First-principles data

Crystal & Symmetry & Case & Method & Remark & Result \\
\hline
zinc-blende boron nitride & - & S hopping between interstitial positions, net charge 0 & RPA+ on HSE06's orbitals & this method missed its lab check & E$_{m}$ (3D) 4.78 eV \\
Sr$_{2}$PtIn$_{2}$ & C2/m & (0 0 1) surface, terminated by In over Sr & r²SCAN & - & mean in-plane tensile surface stress 0.0 N/m \\
delafossite AgRhO2 & R-3m & N on O's site, in the growth that favours it most & r²SCAN with HSE06 band edges & further charges may be stable & E$_{form}$ (E$_{F}$ at midgap) 2.48 eV \\
CuNb$_{3}$O$_{8}$ & P2$_{1}$/c & Cu on the Nb site (Cu$_{Nb}$), Wyck. 4e, frac. coords [0.25, 0.75, 0.42] & r²SCAN with HSE06 band edges & further charges may be stable & no. of unpaired electrons for defect charge -3 1; no. of unpaired electrons for defect charge -4 0.00 \\